Crystal  Symmetry  Functional  Result
Ba5Ag4In  P4/mmm  r²SCAN  number of electrons in occupied 5p states per In atom 2.8; EF-referenced center of mass of the occupied In 5p partial DOS -0.91 eV
La2WC3  Cmce  r²SCAN  number of electrons in occupied 5d states per La atom 1.8; number of electrons in occupied 4f states per La atom 0.2; occupied La 4f band centre relative to the VBM -1.65 eV; number of electrons in occupied 5d states per W atom 4.6; number of electrons in occupied 2p states per C atom 3.3; occupied C 2p band centre relative to the VBM -2.26 eV
Tl2PbGeBr6  P2_1/c  r2SCAN+rVV10  number of electrons in occupied 6s states per Tl atom 2.0; occupied Tl 6s band centre relative to the VBM -4.24 eV; number of electrons in occupied 6p states per Tl atom 0.8; number of electrons in occupied 6s states per Pb atom 2.0; occupied Pb 6s band centre relative to the VBM -7.37 eV; number of electrons in occupied 6p states per Pb atom 1.4
Pd6BiTe  P4/mmm  r²SCAN  number of electrons in occupied 5s states per Te atom 1.8; EF-referenced center of mass of the occupied Te 5s partial DOS -12.30 eV; number of electrons in occupied 5p states per Te atom 3.9; EF-referenced center of mass of the occupied Te 5p partial DOS -4.94 eV
SmCo2Ge2  I4/mmm  r²SCAN  number of electrons in occupied 5d states per Sm atom 2.3; EF-referenced center of mass of the occupied Sm 5d partial DOS -2.71 eV; number of electrons in occupied 3d states per Co atom 7.9; EF-referenced center of mass of the occupied Co 3d partial DOS -1.92 eV; number of electrons in occupied 4s states per Ge atom 1.4; EF-referenced center of mass of the occupied Ge 4s partial DOS -9.30 eV
FeIr4Zn2Ge  P4/mmm  r²SCAN  number of electrons in occupied 3d states per Fe atom 6.4; EF-referenced center of mass of the occupied Fe 3d partial DOS -4.06 eV; number of electrons in occupied 5d states per Ir atom 8.3; EF-referenced center of mass of the occupied Ir 5d partial DOS -3.23 eV; number of electrons in occupied 3d states per Zn atom 10; EF-referenced center of mass of the occupied Zn 3d partial DOS -7.53 eV
RbY(SeO3)Cl2  P-1  r²SCAN  number of electrons in occupied 3p states per Cl atom 5.6; occupied Cl 3p band centre relative to the VBM -0.64 eV; number of electrons in occupied 2p states per O atom 4.9; occupied O 2p band centre relative to the VBM -2.44 eV
Sm2Mo4O15  P-1  r²SCAN  number of electrons in occupied 5d states per Sm atom 1.1; occupied Sm 5d band centre relative to the VBM -2.92 eV; number of electrons in occupied 4d states per Mo atom 3.4; occupied Mo 4d band centre relative to the VBM -3.75 eV; number of electrons in occupied 2p states per O atom 4.7; occupied O 2p band centre relative to the VBM -2.04 eV
Rb2NaTlF6  Fm-3m  r²SCAN  number of electrons in occupied 4p states per Rb atom 6.0; occupied Rb 4p band centre relative to the VBM -7.09 eV; number of electrons in occupied 6s states per Tl atom 0.6; occupied Tl 6s band centre relative to the VBM -4.27 eV; number of electrons in occupied 6p states per Tl atom 0.6; occupied Tl 6p band centre relative to the VBM -2.18 eV
La3Pd3Cu  C2/m  r²SCAN  number of electrons in occupied 3d states per Cu atom 9.7; EF-referenced center of mass of the occupied Cu 3d partial DOS -3.07 eV
La5Ir3Al2  I2_13  r²SCAN  number of electrons in occupied 3p states per Al atom 2.0; EF-referenced center of mass of the occupied Al 3p partial DOS -2.49 eV
Y3Pd2Si4  C2/m  r²SCAN  number of electrons in occupied 4d states per Y atom 2.0; EF-referenced center of mass of the occupied Y 4d partial DOS -2.46 eV; number of electrons in occupied 4d states per Pd atom 9.3; EF-referenced center of mass of the occupied Pd 4d partial DOS -3.84 eV; number of electrons in occupied 3p states per Si atom 3.0; EF-referenced center of mass of the occupied Si 3p partial DOS -3.08 eV